First-principles data

GW (G0W0@r²SCAN) run on Cu2MgSiSe3S in No. 8 finished: calculated bandgap energy = 2.4 eV
r2SCAN run on CrPt4CuGa2 in No. 123 finished: V_zz(Pt) = 12.9 ×10²¹ V/m², EFG asymmetry (Pt) = 0.20